When Ga$_{4}$AlAs$_{3}$N$_{2}$ (C2) is calculated with LDA, the formation energy from the elements is -0.46 eV/atom.

We ran HSE06 on Sb$_{2}$S$_{5}$ (Fdd2) (remark: doubtful: it includes the strain energy of another functional's geometry) and found that its formation energy from the elements is -0.11 eV/atom.

We ran HSE06 on Pb$_{2}$TiSe$_{2}$S$_{2}$ (Fmm2) and found that its formation energy from the elements is -0.85 eV/atom.

When CaTe3 (Aea2) is calculated with MACE-MPA-0 (machine-learned potential), the formation energy from the elements is -0.69 eV/atom.

When NaCaLaBr$_{6}$ (P3) is calculated with PET-MAD-S 1.6 (machine-learned potential), the formation energy from the elements is -2.29 eV/atom.

We ran LDA on Ti$_{5}$InAl$_{4}$ (P4/mmm) and found that its formation energy from the elements is -0.39 eV/atom.

We ran optB88-vdW on Pb3GeS3Se (R3m) and found that its formation energy from the elements is -0.60 eV/atom.

When Cd$_{2}$Hg$_{2}$SeTe$_{3}$ (Pmm2) is calculated with r2SCAN, the formation energy from the elements is -0.40 eV/atom.

When Ti$_{4}$In$_{2}$CO (P-3m1) is calculated with WC, the formation energy from the elements is -1.10 eV/atom.

When MgCdS$_{2}$ (P4/mmm) is calculated with PBEsol, the formation energy from the elements is -1.01 eV/atom.

When TaRu$_{3}$Al$_{2}$ (P4/mmm) is calculated with r2SCAN, the formation energy from the elements is -0.75 eV/atom.

When Ba$_{2}$NiZnAs$_{2}$ (P-6m2) is calculated with HSE06 (remark: doubtful: it includes the strain energy of another functional's geometry), the formation energy from the elements is -0.83 eV/atom.